Computed values

TiTcPtAl (space group No. 216), neutral Ti-on-Pt antisite (TiPt), relative to the pure elements, supercell of 32 atoms by DFT (LDA) (remark: doubtful: it includes the strain energy of another functional's geometry) => energy of formation 1.88 eV
(010)-oriented YGe2NbO6 surface (space group No. 38), film thickness 12.4 Å by r²SCAN+D3(BJ)-ATM => ionization potential 6.29 eV
Sc4BiAs2 (space group P21/m), neutral Sc vacancy (3-fold site), 28-atom cell by v2-sregTM => D(E) averaged from about 0.4 eV below to about 0.4 eV above EF 0.578 states/eV per atom
lithium sodium carbonate (space group No. 194) by G0W0+BSE => Eb^exc of the direct-exciton ground state 1.651 eV, 589 nm refractive index with excitonic contributions included 1.536
TiSnSe4 (space group No. 12), 2D form, 1L by rVV10 => calculated bandgap 0.00 eV
Al3BAs2P2 (space group No. 8) by PET-MAD-S 1.6 (machine-learned potential) => G_VRH 56.26 GPa, VRH-averaged elastic modulus E 138.1 GPa, highest zone-center phonon frequency of the computed cell 605.4 cm^-1, formation energy referenced to the Cm phases of Al3BAs4 and Al3BP4 -7.024 meV/atom, Poisson's ratio (Hill) 0.227, HV (empirical estimate) 8.495 GPa
TiRh4Al5 (space group No. 123) by PET-OMAD-S (machine-learned potential) => frequency of the lowest Γ-point optical mode (negative values denote imaginary frequencies) 73.29 cm^-1
Zn2BiSbO6 (space group No. 148), N at the O position (NO), 1 of 18 replaced by DFT-PBEsol (remark: doubtful) => total spin magnetic moment of the cell 0.412 Bohr magnetons, largest local magnetic moment (spin contribution) 0.102 Bohr magnetons